{"formula": "orthorhombic Li₂FeO₃ (lithium iron oxide)", "sg": "Cmc2₁", "xc": "DFT (LDA)", "magnetic moment [μ_B/atom]": 0.00}
{"formula": "monoclinic V₃Hf₂Ta₃C₈ (vanadium hafnium tantalum carbide)", "sg": "Pm", "case": "+3% biaxial strain in the (100) plane", "xc": "DFT-PBE", "distance from carbon to the furthest atom in its first coordination sphere [angstrom]": 2.470, "lattice strain perpendicular to the (100) planes [%]": -1.340}
{"formula": "TaNb2N3", "sg": "Pmn21", "case": "-0.8% biaxial strain in the (001) plane", "xc": "DFT (r2SCAN)", "atomic volume [Å³/atom]": 10.7}
{"formula": "monoclinic HfVO₄ (hafnium vanadium oxide)", "sg": "Pc", "case": "+1.5% biaxial strain in the (010) plane, other dimensions held", "xc": "DFT-PBEsol", "magnetic moment [μ_B/atom]": 0.17}